Computed values

PBEsol+U run on perovskite potassium trifluoronickelate, under biaxial strain of -0.75% in the (001) plane (remark: not the ground state) finished: average volume per atom = 12.7 Å^3/atom